{"compound": "GaAlInN₃", "space_group": "Cc, no. 9", "method": "GW (G₀W₀@HSE06)", "calculated band gap [eV]": 2.87}
{"compound": "ZrNb2Mo2", "system": "(001) film, about 9 Å thick (on the ordered crystal's own axes), with Cr for the outermost Mo", "method": "HSE", "calculated band gap [eV]": 0.00}
{"compound": "IrIn", "space_group": "C2/m", "system": "(100) surface, 12.0 Å film", "method": "GGA-PBEsol", "calculated band gap [eV]": 0.00}
{"compound": "Al4Te5S", "space_group": "Cm", "method": "GW (G₀W₀@r2SCAN)", "calculated band gap [eV]": 2.67}
{"compound": "MgMnSi", "space_group": "P4/nmm, no. 129", "system": "(100) facet, 3.8 Å film", "method": "HSE", "calculated band gap [eV]": 0.00}
{"compound": "Sc6Cu5Zn", "space_group": "Cmmm", "system": "(010) surface, 13.7 Å film", "method": "HSE", "calculated band gap [eV]": 0.00}
{"compound": "CuNi₅Ag₆Al₄", "space_group": "Fmm2, no. 42", "method": "HSE", "calculated band gap [eV]": 0.00}
{"compound": "Rb₂PtH₆", "space_group": "Fm-3m, no. 225", "system": "(110) facet, 6.0 Å film", "method": "r²SCAN", "calculated band gap [eV]": 4.74}
{"compound": "VTeSe₄", "space_group": "C2/m, no. 12", "method": "r2SCAN+D3(BJ)", "calculated band gap [eV]": 0.00}
{"compound": "RuRh₂Pd", "space_group": "P4/mmm, no. 123", "system": "(110) facet, 5.7 Å film", "method": "HSE", "calculated band gap [eV]": 0.00}
{"compound": "La2NiCuGe2", "space_group": "P-6m2", "system": "(11-20) surface, 4.2 Å film", "method": "PBEsol+DMFT", "calculated band gap [eV]": 0.00}
{"compound": "Rb₂LiVS₄", "space_group": "Fddd, no. 70", "system": "(010) facet, 9.8 Å film", "method": "HISS", "calculated band gap [eV]": 2.29}
{"compound": "Fe₂Pt₃Al", "space_group": "Cmmm, no. 65", "system": "(010) facet, 17.5 Å film", "method": "HSE", "calculated band gap [eV]": 0.00}
{"compound": "MnPtS₂O₈", "space_group": "C2/m, no. 12", "method": "HSE", "calculated band gap [eV]": 3.06}
{"compound": "MnS2O6F2", "space_group": "P-3", "system": "sheet, 3 layers", "method": "LDA+U", "calculated band gap [eV]": 4.44}
{"compound": "Sc2BiO", "space_group": "P4/nmm", "method": "GGA-PBEsol", "calculated band gap [eV]": 0.00}